compound; system; method; IAO atomic charge at the Al centre [e]; IAO atomic charge on the departing As atom [e]
the intermediate in the aqueous cleavage of the Al-As bond of Al(OH)2(H2O)-AsH2 (a cluster model of AlAs) by water; "3 further explicit waters, in pure water, hydrolysis; at this point: with the bond broken and no new group other than water on the metal"; ωB97M-V/SMD//B3LYP-D4; 1.52; -0.59